DFT results

crystal & space group & functional & minimum principal-axis plasma energy ħω_p,min [eV] & ratio of the second-largest to the largest principal plasma energy & solar-weighted absorptance of a planar surface [%] & daylight transmittance at a film thickness of 10 nm [%] & LSPR quality factor −ε′/ε″ (λ = 633 nm) & optical reflectivity at a wavelength of 633 nm [%] \\
\hline
BaRe2O6 & Pbam & r2SCAN & 0.64 & 0.13 & 45 & 75 & 0.89 & 62 \\
Sr$_3$MgO & Pm$\bar{3}$m, no. 221 & r²SCAN+rVV10 & 3.08 & 1 & 53 & 48 & 0.00 & 37 \\